Simulation summary

compound  symmetry  theory  result
Sr2MgGa4Al3  P-4m2  r2SCAN  DOS at E$_F$ 0.22 per eV per atom
Y$_3$ScAl$_8$  R3m  r2SCAN  ħω_p (intraband, unscreened) 3.62 eV; smallest eigenvalue of the unscreened plasma frequency tensor 3.56 eV; lowest bulk plasmon energy 14.64 eV; percentage of solar radiation absorbed by an opaque slab 41 %; T$_{lum}$ (film thickness 10 nm) 15 %; hyperbolic window width 0.00 eV